DFT results

formula; space group; functional; E_vac − EF [eV]
Co5SiB2 (112); No. 140; r²SCAN; 4.42
Sc2HfN3 (103); No. 71; r²SCAN; 2.00